Computed values

| compound | space group | system | method | result |
|---|---|---|---|---|
| trigonal ordered Ga0.5Al0.5Sb | #156 | -4.5% biaxial strain parallel to (11-20), zero out-of-plane strain | DFT (PBE) | average nearest-neighbor distance 2.603 angstrom; shortest bond length from Ga to its first coordination sphere 2.602 angstrom; d_max from Ga to its first coordination shell 2.626 angstrom |
| MoNb4N5 | Immm | on the lattice of ZrNb4N5 | DFT (PBEsol) | average nearest-neighbor distance 2.184 angstrom; mean Mo-site bond distance (CN = 6) 2.230 angstrom |
| monoclinic PbGe3 | #12 | at the lattice parameters of SnGe3 | DFT (PBEsol) | average nearest-neighbor distance 2.492 angstrom; mean Pb-site bond distance (CN = 4) 2.683 angstrom |
| RbCuTiN2 | P-4m2 | +1.5% uniaxial strain along [001], other dimensions held | DFT (PBEsol) | average nearest-neighbor distance 2.196 angstrom; shortest bond length from Cu to its first coordination sphere 2.013 angstrom; d_max from Cu to its first coordination shell 2.013 angstrom |
| TiTaNb5N7 | I4mm | +3.6% shear strain between [001] and [100] | DFT (PBE) | average nearest-neighbor distance 2.167 angstrom; shortest bond length from Ti to its first coordination sphere 2.068 angstrom; d_max from Ti to its first coordination shell 2.186 angstrom |
| tetragonal EuSrVO4 | #107 | +2% [100] uniaxial strain, lateral dimensions fixed | DFT (PBEsol) | average nearest-neighbor distance 2.075 angstrom; shortest bond length from V to its first coordination sphere 1.891 angstrom; d_max from V to its first coordination shell 2.035 angstrom |
| V3S2Se4 | - | sheet, on the lattice of Sn3S2Se4 | DFT (PBEsol) | average nearest-neighbor distance 2.388 angstrom; distance between the outermost atomic planes 2.820 angstrom; mean V-site bond distance (CN = 6) 2.529 angstrom |
| monoclinic TiMnSi2 | #4 | +1% [001] uniaxial strain, lateral dimensions fixed | DFT (PBEsol) | average nearest-neighbor distance 2.369 angstrom; shortest bond length from Mn to its first coordination sphere 2.268 angstrom; d_max from Mn to its first coordination shell 2.268 angstrom |
| NbReS4 | - | sheet, +4.8% biaxial strain in its plane | DFT (PBEsol) | average nearest-neighbor distance 2.420 angstrom; distance between the outermost atomic planes 3.086 angstrom; shortest bond length from Re to its first coordination sphere 2.403 angstrom; d_max from Re to its first coordination shell 2.419 angstrom |
| TiSnTaSe6 | - | two-dimensional crystal, at the lattice parameters of TiSnTaS6 | r2SCAN meta-GGA | average nearest-neighbor distance 2.564 angstrom; distance between the outermost atomic planes 3.160 angstrom; mean Se-site bond distance (CN = 3) 2.609 angstrom |
| HgSbSeS2 | - | two-dimensional crystal, both in-plane lattice constants changed by +0.8% | DFT (PBEsol) | average nearest-neighbor distance 2.415 angstrom; distance between the outermost atomic planes 5.271 angstrom; shortest bond length from S to its first coordination sphere 2.363 angstrom; d_max from S to its first coordination shell 2.695 angstrom |
| tetragonal ordered W0.5Mo0.5O3 | #103 | +1.5% [001] uniaxial strain, lateral dimensions fixed | DFT (PBEsol) | average nearest-neighbor distance 1.815 angstrom; shortest bond length from W to its first coordination sphere 1.761 angstrom; d_max from W to its first coordination shell 1.902 angstrom |
| h-BN | P63/mmc | -3% uniaxial strain along [1-100], other dimensions held | rev-vdW-DF2 | average nearest-neighbor distance 1.416 angstrom; shortest bond length from B to its first coordination sphere 1.416 angstrom; d_max from B to its first coordination shell 1.433 angstrom |
| InGaP2 | R3m | on the lattice of InGaAs2 | DFT (PBEsol) | average nearest-neighbor distance 2.493 angstrom; mean P-site bond distance (CN = 4) 2.549 angstrom |
| monoclinic ordered Cs0.5Rb1.5Se3 | #8 | -4.5% biaxial strain parallel to (001), zero out-of-plane strain | DFT (PBEsol) | average nearest-neighbor distance 2.780 angstrom; shortest bond length from Rb to its first coordination sphere 3.279 angstrom; d_max from Rb to its first coordination shell 3.861 angstrom |
| monoclinic ordered NbAs0.25P0.75 | #5 | strained +3% in shear between [001] and [010] | r2SCAN meta-GGA | average nearest-neighbor distance 2.534 angstrom; shortest bond length from Nb to its first coordination sphere 2.514 angstrom; d_max from Nb to its first coordination shell 2.610 angstrom |
| Mg3Ti2O7 | Cmc21 | +2.4% biaxial strain in the (001) plane, other dimensions held | DFT (PBEsol) | average nearest-neighbor distance 1.949 angstrom; shortest bond length from Ti to its first coordination sphere 1.891 angstrom; d_max from Ti to its first coordination shell 2.079 angstrom |
| monoclinic MgHfTa2O8 | #3 | at the lattice parameters of MgTiTa2O8 | DFT (PBEsol) | average nearest-neighbor distance 1.931 angstrom; mean Hf-site bond distance (CN = 6) 2.051 angstrom |
| cubic Cs2TeCl6 | #225 | at the lattice parameters of Rb2TeCl6 | DFT (PBEsol) | average nearest-neighbor distance 2.784 angstrom; mean Cs-site bond distance (CN = 12) 3.613 angstrom |
| WS2 | - | two-dimensional crystal, both in-plane lattice constants changed by -0.5% | DFT (PBEsol) | average nearest-neighbor distance 2.396 angstrom; distance between the outermost atomic planes 3.147 angstrom; shortest bond length from W to its first coordination sphere 2.396 angstrom; d_max from W to its first coordination shell 2.396 angstrom |
| monoclinic ordered TaWGe1.5Si2.5 | #6 | +3.6% [001] uniaxial strain, lateral dimensions fixed | r2SCAN meta-GGA | average nearest-neighbor distance 2.671 angstrom; shortest bond length from Ge to its first coordination sphere 2.683 angstrom; d_max from Ge to its first coordination shell 2.856 angstrom |
| orthorhombic NbW2ReS8 | #25 | -2.4% biaxial strain parallel to (010), zero out-of-plane strain | r2SCAN+D3(BJ) | average nearest-neighbor distance 2.391 angstrom; shortest bond length from W to its first coordination sphere 2.390 angstrom; d_max from W to its first coordination shell 2.406 angstrom |
| trigonal ordered Ga2.5Al0.5N2P | #156 | -4.5% biaxial strain parallel to (0001), zero out-of-plane strain | DFT (PBE) | average nearest-neighbor distance 1.993 angstrom; shortest bond length from Ga to its first coordination sphere 1.935 angstrom; d_max from Ga to its first coordination shell 2.202 angstrom |
| hexagonal TiN | #187 | at the lattice parameters of WN | DFT (PBE) | average nearest-neighbor distance 2.200 angstrom; mean Ti-site bond distance (CN = 6) 2.200 angstrom |